Simulation summary

With PBEsol on HSE06 geometries, we obtain for the F_N-Mn_Ga complex in wurtzite gallium(III) nitride (charge +1, spin 5/2, about Cs symmetry, nucleus: Ga with 4 N at 1.90 to 1.96 Å, 3.24 Å from the atom with the most spin) (remark: the isotropic part lacks core polarization) a ⁶⁹Ga isotropic hyperfine coupling of 12.6 MHz and a b(⁶⁹Ga) (axial hf term, A∥ = a + 2b) of 0.89 MHz. Calculations on the Li_Ga-Ti_Ga complex in monoclinic gallium(III) oxide (charge 0, spin 1/2, on the Ga site with 4 O at a mean 1.84 Å and the Ga site with 6 O at a mean 2.00 Å, about C1 symmetry, nucleus: Ga with 4 O at 1.82 to 1.89 Å, 1.89 Å from the atom with the most spin) with r2SCAN on HSE06 geometries (remark: the isotropic part lacks core polarization; in a test radical the isotropic part was over 25% off the all-electron value) yield a ⁶⁹Ga isotropic hyperfine coupling of -83.0 MHz and a b(⁶⁹Ga) (axial hf term, A∥ = a + 2b) of 1.44 MHz. With DD-PBE0 on HSE06 geometries, we obtain for Mg on Ga's site next to interstitial H in zinc-blende GaP (space group F-43m) (charge -1, spin 1/2, about Cs symmetry, nucleus: Ga with 4 P at 2.35 to 2.36 Å, 3.87 Å from the atom with the most spin) (remark: this charge is never the stable one; the isotropic part lacks core polarization) a ⁶⁹Ga isotropic hyperfine coupling of 131 MHz and a b(⁶⁹Ga) (axial hf term, A∥ = a + 2b) of 4.95 MHz.